formula	space group	system	functional	remark	work function [eV]
(1 1 0)-oriented Ti2CrRh surface	P4/mmm	4.2 Å film	hybrid DFT (HSE06)	-	4.05
(11-20)-oriented VPd2Au surface	R3m	5.5 Å film	DFT (r2SCAN)	doubtful	4.42
(11-20)-oriented SnGe3C2 surface	P3m1	5.4 Å film	DFT (PBEsol)	-	4.56
(11-20)-oriented CoCu2Al3 surface	P3m1	8.2 Å film	DFT-LDA	-	4.37